{"formula": "AgNb(PO4)2", "sg": "C2/m", "case": "holes", "xc": "HSE06 + spin-orbit coupling", "remark": "The holes are so heavy that they may hop rather than move in bands, which the calculation assumes", "Seebeck coefficient at 300 K (doping 1e+18 per cm³) [μV/K]": 781, "Seebeck coefficient at 300 K (doping 1e+19 per cm³) [μV/K]": 582, "Seebeck coefficient at 300 K (doping 1e+20 per cm³) [μV/K]": 384, "Seebeck coefficient at 300 K (doping 1e+21 per cm³) [μV/K]": 187}
{"formula": "Sr2BiInO6", "sg": "P21/c", "case": "electrons", "xc": "r2SCAN + spin-orbit coupling", "Seebeck coefficient at 600 K (doping 1e+18 per cm³) [μV/K]": -502, "Seebeck coefficient at 600 K (doping 1e+19 per cm³) [μV/K]": -306, "Seebeck coefficient at 600 K (doping 1e+20 per cm³) [μV/K]": -130}
{"formula": "tetragonal Al2Sn(BO3)2F2", "sg": "I41/amd, tetragonal", "xc": "DFT-r2SCAN", "strongest Raman line [cm-1]": 112, "strongest Raman line percent of area": 29, "strongest Raman line efficiency [×10⁻⁹ per cm per sr]": 36, "total Raman efficiency [×10⁻⁹ per cm per sr]": 120, "mean electronic permittivity": 2.44}
{"formula": "Ca2As", "sg": "I4/mmm", "case": "holes", "xc": "HSE06 + spin-orbit coupling", "Seebeck coefficient at 300 K (doping 1e+18 per cm³) [μV/K]": 661, "Seebeck coefficient at 300 K (doping 1e+19 per cm³) [μV/K]": 478, "Seebeck coefficient at 300 K (doping 1e+20 per cm³) [μV/K]": 281, "Seebeck coefficient at 300 K (doping 1e+21 per cm³) [μV/K]": 86}
{"formula": "hexagonal AlTi4N3", "sg": "P63/mmc, hexagonal", "case": "holes in the valence band", "xc": "r2SCAN + spin-orbit coupling", "remark": "The undoped crystal's own electrons and holes change the coefficient by 10 μV/K or more up to 10²¹ per cm³ at 300 K, up to 10²¹ at 600 K and up to 10²¹ at 900 K, and the second set's often at heavier doping and lower temperature too. Those values, of which some even have their sign reversed, hang on the overlap, and on giving electrons and holes the same relaxation time. r2SCAN can close a real gap. HSE06 gives these bands no gap", "Seebeck coefficient at 600 K (doping 1e+18 per cm³) [μV/K]": -30, "Seebeck coefficient at 600 K (doping 1e+19 per cm³) [μV/K]": -30, "Seebeck coefficient at 600 K (doping 1e+20 per cm³) [μV/K]": -27, "Seebeck coefficient at 600 K (doping 1e+21 per cm³) [μV/K]": -2}
{"formula": "triclinic C9H6O7Sr", "sg": "P-1, triclinic", "case": "negative charge carriers (e⁻)", "xc": "HSE06 + spin-orbit coupling", "remark": "The electrons are so heavy that they may hop rather than move in bands, which the calculation assumes", "Seebeck coefficient at 300 K (doping 1e+18 per cm³) [μV/K]": -685, "Seebeck coefficient at 300 K (doping 1e+19 per cm³) [μV/K]": -487, "Seebeck coefficient at 300 K (doping 1e+20 per cm³) [μV/K]": -288, "Seebeck coefficient at 300 K (doping 1e+21 per cm³) [μV/K]": -83}
{"formula": "orthorhombic BiIn2S4", "sg": "Imma, orthorhombic", "xc": "r2SCAN+rVV10", "nearest neighbours (In–S) [Å]": 2.56, "nearest neighbours (Bi–S) [Å]": 2.82}
{"formula": "tetragonal Cu3AsO4", "sg": "I-42m, tetragonal", "case": "negative charge carriers (e⁻)", "xc": "HSE06 + spin-orbit coupling", "highest power factor over relaxation time (300 K) [×10¹⁰ W/(m K² s)]": 2.3, "highest power factor over relaxation time (600 K) [×10¹⁰ W/(m K² s)]": 6.2, "highest power factor over relaxation time (900 K) [×10¹⁰ W/(m K² s)]": 11}